Computed values

MoPt2Cu (#123) by EAM (force field) -> single-crystal elastic constant C44 74.35 GPa, νH 0.388, polycrystalline longitudinal sound velocity 4.024 km s⁻¹, vt (polycrystal) 1.723 km s⁻¹, Debye temperature from elastic constants 238.7 K
Mo3N2 (#166) by SevenNet-0 (machine-learned potential) -> single-crystal elastic constant C44 66.77 GPa, νH 0.378, polycrystalline longitudinal sound velocity 7.074 km s⁻¹, vt (polycrystal) 3.139 km s⁻¹, Debye temperature from elastic constants 468.6 K
SrLuSb (#139) by MACE-MPA-0 (machine-learned potential) -> single-crystal elastic constant C44 20.93 GPa, νH 0.261, polycrystalline longitudinal sound velocity 3.178 km s⁻¹, vt (polycrystal) 1.808 km s⁻¹, Debye temperature from elastic constants 187.8 K
ordered PbSi1.5Ge2.5 (#160) by PET-OMAD-S (machine-learned potential) -> single-crystal elastic constant C44 16.72 GPa, νH 0.327, polycrystalline longitudinal sound velocity 3.840 km s⁻¹, vt (polycrystal) 1.949 km s⁻¹, Debye temperature from elastic constants 222.4 K
MgZn2P2 (#164) by PET-OMat-S (machine-learned potential) -> single-crystal elastic constant C44 25.20 GPa, νH 0.276, polycrystalline longitudinal sound velocity 5.336 km s⁻¹, vt (polycrystal) 2.967 km s⁻¹, Debye temperature from elastic constants 377.9 K
YMoSi (#129) by HSE06 -> single-crystal elastic constant C44 84.49 GPa, maximum site-projected spin moment 0.196 Bohr magnetons
chalcopyrite magnesium silicon arsenide by PBEsol -> single-crystal elastic constant C44 40.96 GPa, νH 0.311, polycrystalline longitudinal sound velocity 5.239 km s⁻¹, vt (polycrystal) 2.742 km s⁻¹, Debye temperature from elastic constants 319.4 K
HfCrC (#156) by HSE06 -> single-crystal elastic constant C44 -5.68 GPa, maximum site-projected spin moment 2.466 Bohr magnetons
WMoPtAl9 (#149) by MACE-MPA-0 (machine-learned potential) -> single-crystal elastic constant C44 75.33 GPa, νH 0.301, polycrystalline longitudinal sound velocity 6.112 km s⁻¹, vt (polycrystal) 3.259 km s⁻¹, Debye temperature from elastic constants 438.3 K
Mg3Pd3In (R-3m) by PET-OMat-S (machine-learned potential) -> single-crystal elastic constant C44 23.24 GPa, νH 0.345, polycrystalline longitudinal sound velocity 4.274 km s⁻¹, vt (polycrystal) 2.077 km s⁻¹, Debye temperature from elastic constants 262.0 K
MgZn2S2Se (#119) by PET-MAD-S 1.6 (machine-learned potential) -> single-crystal elastic constant C44 38.16 GPa, νH 0.312, polycrystalline longitudinal sound velocity 5.170 km s⁻¹, vt (polycrystal) 2.700 km s⁻¹, Debye temperature from elastic constants 322.8 K
CdSn3S4 (#123) by HSE06 -> single-crystal elastic constant C44 16.24 GPa, νH 0.288, polycrystalline longitudinal sound velocity 4.279 km s⁻¹, vt (polycrystal) 2.333 km s⁻¹, Debye temperature from elastic constants 270.1 K